K2PbW2O8 [R-3m]
functional: r2SCAN+rVV10
heat of formation: -2.25 eV per atom

BaTeS3 [R3m]
functional: r2SCAN
heat of formation: -0.85 eV per atom